Simulation summary

Task: estimate the r²SCAN on HSE06 geometries result for an Al dopant on a Ga site adjacent to interstitial N in wurtzite gallium mononitride (space group P63mc) (charge +1, spin 1, about Cs symmetry, nucleus: Ga with 4 N at 1.92 to 1.95 Å, 4.56 Å from the atom with the most spin, mean of 2 alike).
Answer: ⁶⁹Ga quadrupolar coupling constant C_Q -7.06 MHz and local spin population from Voronoi analysis 0.004 electrons